| Formula | Space group | Method | g(E<sub>F</sub>) [per eV per atom] |
|---|---|---|---|
| FeO<sub>7</sub>S | P-1 | r2SCAN+rVV10 | 0.28 |
| GaPtZrMg | F-43m | r²SCAN | 0.37 |